Formula  Symmetry  Case  Theory  Net spin on the atom (in its Voronoi cell) [electrons]
4H-SiC  P63mc  F on C's site next to N on C's site, 4H polytype, charge -1, spin 1/2, on the hexagonal site of C and the quasi-cubic site of C, about C1 symmetry, nucleus: F with 2 Si at 1.63 to 2.01 Å, part of the defect, 2.01 Å from the atom with the most spin  r2SCAN on HSE06 geometries  0.033